[DFT (r2SCAN)] non-crystalline InGaZnO₄, O atom (bonded to 2 In and 1 Zn; 3.97 Å from the defect) at interstitial H (charge -1; as a hydroxyl; nearest metals Ga at 2.6 Å, Zn at 2.6 Å, Zn at 2.8 Å, In at 2.9 Å and In at 3.1 Å) (remark: such values missed their lab check; a learned potential made the glass; metals trap two of the electrons, and in HSE06 such forms are almost never as stable as charge +1): oxygen-17 quadrupolar coupling C_Q = 5.41 MHz, η (EFG) = 0.56